Simulation summary

At the r²SCAN level, TlMoO3 in #227 shows a total magnetic moment per atom of 0.2 Bohr magnetons per atom.